Calculated properties

Formula, Symmetry, Theory, Result
intermetallic La4Al13, "C2/m, monoclinic", DFT-r2SCAN, per-atom electron population of the occupied La(5d) states 2.4; occupied La 5d band centre relative to E_F -1.84 eV; per-atom electron population of the occupied La(4f) states 0.1; occupied La 4f band centre relative to E_F -1.35 eV; per-atom electron population of the occupied Al(3p) states 2.1; occupied Al 3p band centre relative to E_F -3.11 eV
intermetallic BaPtAl, "P4/nmm, tetragonal", r2SCAN+rVV10, per-atom electron population of the occupied Ba(5p) states 6.0; occupied Ba 5p band centre relative to E_F -14.03 eV; per-atom electron population of the occupied Pt(5d) states 9.2; occupied Pt 5d band centre relative to E_F -3.68 eV; per-atom electron population of the occupied Al(3p) states 2.2; occupied Al 3p band centre relative to E_F -3.74 eV
intermetallic WCo7, "Fm-3m, cubic", DFT-r2SCAN, per-atom electron population of the occupied W(5d) states 5.0; occupied W 5d band centre relative to E_F -4.08 eV; per-atom electron population of the occupied Co(3d) states 7.8; occupied Co 3d band centre relative to E_F -2.64 eV
intermetallic Sr4Zn3In, "I4/mmm, tetragonal", DFT-r2SCAN, per-atom electron population of the occupied Zn(3d) states 10; occupied Zn 3d band centre relative to E_F -7.17 eV; per-atom electron population of the occupied In(5s) states 1.7; occupied In 5s band centre relative to E_F -5.09 eV; per-atom electron population of the occupied In(5p) states 3.4; occupied In 5p band centre relative to E_F -0.96 eV